compound	symmetry	system	functional	remark	result
Hf$_{0.5}$Zr$_{0.5}$O$_2$, polar orthorhombic phase (Pca21)	-	(101) film, -3% biaxial strain, one Hf$_{16}$Zr$_{16}$O$_{64}$ SQS, lowest-barrier unconstrained switching path found, 32 f.u.	PBEsol	not checked against measurements; the path passes a structure below both polar states; its saddle is one of uniform reversal	switching barrier 20.4 meV per formula unit
InGaZnO$_4$ (IGZO)	-	lattice O atom given an initial recoil energy, layered Ga/Zn-ordered phase, b < a < c, coordinated to 1 Ga + 3 In, 182 atoms, T = 0 K, direction about 3° from [010] at 43° to the closest bond, passing 0.2 Å from the O atom 3.3 Å along the path, one run at 15.7 eV recoil	r²SCAN	not checked against measurements; may depend on the k-points and the cell's size	energy stored in the relaxed damage 6.00 eV
amorphous Ga-Zn oxide (Ga:Zn = 1:2)	-	O atom (bonded to 2 Ga and 1 Zn; 2.78 Å from the defect) at interstitial H (charge -1; as H on metal; nearest metals Ga at 1.6 Å, Zn at 1.7 Å, Zn at 2.8 Å, Ga at 3.1 Å and Zn at 3.4 Å)	r²SCAN	not checked against measurements; a learned potential made the glass; usually not the lowest form at this charge; includes a lasting rearrangement of the glass; without the cell's charged background, about 0.2 eV higher per unit of positive charge; with the core hole its sign may differ	initial-state O 1s binding-energy shift (relative to its element's mean in the defect-free film) 0.34 eV; initial-state O 1s binding-energy shift (relative to the same atom without the defect) 0.34 eV
monoclinic zirconia	P2$_1$/c, No. 14	pair made of a substitutional Hf impurity at the Zr site and a substitutional Ge impurity at the Zr site (Hf$_\text{Zr}$–Ge$_\text{Zr}$), charge -1, spin 1/2, about C1 symmetry, nucleus: O with 3 Zr at 2.09 to 2.17 Å, 2.58 Å from the atom with the most spin	r2SCAN on HSE06 geometries	this charge is never the stable one	quadrupole coupling eQVzz/h of ¹⁷O 0.53 MHz; net spin on the atom (in its Voronoi cell) 0.071 electrons
β-Si$_3$N$_4$(0001) surface with 6.0 NH$_2$ and 6.0 NH groups per nm²	-	etch step (*N)2(*NH)Si(NH2) + HF(g) + H2O(g) → (*N)(*NH)SiF(NH2) + *NH + H2O(g) (HF breaking the Si-N back bond (to *N), with H2O as the proton's relay), lateral cell area of 1.50 nm²	r2SCAN+rVV10	this method missed its lab check on barriers	activation barrier (from the adsorbed state) 2.33 eV; transition-state energy (relative to the separated reactants) 0.82 eV; reverse barrier (from the adsorbed products) 0.83 eV
amorphous Ga-Zn oxide (Ga:Zn = 5:1)	-	Zn atom (bonded to 5 O; 3.56 Å from the defect) at an O vacancy holding one H (charge +1; as H on metal; the missing O was bonded to 3 Ga; nearest metals Ga at 1.9 Å, Ga at 2.0 Å, Ga at 2.3 Å, Ga at 3.4 Å and Ga at 3.4 Å)	r²SCAN	such values missed their lab check; a learned potential made the glass	quadrupole coupling C_Q of ⁶⁷Zn -11.5 MHz; field-gradient asymmetry η 0.24
reaction Mo((CH3)3CN)2(N(CH3)2)2* → Mo((CH3)3CN)(N(CH3)2)2* + (CH3)3CN* on Mo(321) precovered with 1.8 (CH3)3CN per nm²	-	simulation cell of 1.67 nm² in the surface plane	harmonic transition-state theory on rev-vdW-DF2	this method missed its lab check on clean surfaces' barriers; it may split as it lands; may be too fast, as any rise to the separated fragments isn't counted	log10 of the forward rate constant in s⁻¹ (200 °C) 5.8; log10 of the forward rate constant in s⁻¹ (300 °C) 6.8; log10 of the forward rate constant in s⁻¹ (400 °C) 7.6
bare Al(111)	-	C atom (bonded to 3 H and N; one of 6 alike) of intact adsorbed HfCp(NMe2)3, coverage 0.91 per nm²	RPBE ΔSCF on r2SCAN+rVV10 geometries	its lab check passed, but had no case like this; the hole is probably overscreened in this small cell; a charge-transfer final state, so the main line may lie higher	core-level C 1s binding energy (from the Fermi level, calibrated to one measured line) 286.97 eV
amorphous SiOCN network in which 11% of the atoms are hydrogen (simulation cell Si$_{40}$O$_{40}$N$_{18}$C$_{10}$H$_{14}$)	-	reaction Si-O + HCl → Si-Cl + H-O of one molecule with one Si-O bond, at one 1.66 Å bond picked as typical, with the attacked Si bonded to 2 O, 1 N and 1 C, and the leaving O to 2 Si at an angle of 120° to the bond, with the molecule beside it, before it reacts	r2SCAN+rVV10	the glass is a bond-switching model	Bader charge of the attacked Si 3.07 e; Bader charge of the leaving O -1.62 e; Bader charge of the molecule's Cl -0.40 e; Bader charge of the transferred H 0.38 e
bare β-Ga2O3(010)	-	reaction Ga(tfac)* + Htfac(g) → Ga(tfac)2* + H* (on O) (tfac = trifluoroacetylacetonate) at a top Ga atom (originally bonded to 3 O), 1.37 nm² cell	r2SCAN+rVV10	not checked against measurements; a state may be metastable; crowded by its periodic images; the surface is metastable, as it has a lower form	reaction energy of the ligand's uptake -2.51 eV
Ga$_7$AlAs$_8$	F-43m, No. 216	substitutional Ba impurity at the Ga site (Ba$_\text{Ga}$), ordered alloy, 24g site, 4 As neighbours at a mean 2.46 Å	HSE06	not converged with the cell's size; spin-orbit coupling matters here, and is left out; not checked against measurements	transition level above valence band (+1/0) 0.43 eV; transition level below conduction band (+1/0) 1.06 eV
fluorinated cubic bixbyite In$_2$O$_3$(111) with 3.4 bridging F/nm²	-	recoil ejection of O from the surface, O recoil of 7.707 eV, one trajectory, polar 25° from the outward normal, azimuth random among open directions, O 0.63 Å below the topmost atom with 3 bonds to surface In atoms, 1.78 nm² cell, 0 K	r2SCAN molecular dynamics	-	greatest force pulling the O back 4.13 eV/Å; rise of the O at the greatest force 1.22 Å; angle of its flight from the normal (as the O comes clear) 59 degrees; kinetic energy of its lateral motion (as the O comes clear) 0.76 eV; kinetic energy of the slab (as the O comes clear) 0.53 eV; largest displacement in the slab (as the O comes clear) 0.35 Å